Computed values

Within r²SCAN, KGa3 [I-4m2] is found to have a rate of change of the top mode's frequency with pressure of 11.2 cm-1/GPa, a mode gamma of the highest-energy phonon of 1.56, a minimum mode Grüneisen parameter for frequencies at or above 50 cm-1 of 0.1 and a B0 of 39 GPa.
Holes in HgZn3S4 [P-43m] was studied in r²SCAN + spin-orbit coupling, where its S (300 K, doping 1e+18 cm⁻³) equals 609 uV/K, its S (300 K, doping 1e+19 cm⁻³) equals 412 uV/K, its S (300 K, doping 1e+20 cm⁻³) equals 225 uV/K and its S (300 K, doping 1e+21 cm⁻³) equals 75 uV/K.
rhombohedral AuRhSe₂ [R3̄m] was studied in r²SCAN (remark: without LO-TO splitting), where its top zone-centre optical mode equals 285 cm⁻¹.
Within r²SCAN + spin-orbit coupling, double perovskite Ba₂ZnUO₆ is found to have a Seebeck coefficient S of the undoped material at 900 K of 992 uV/K.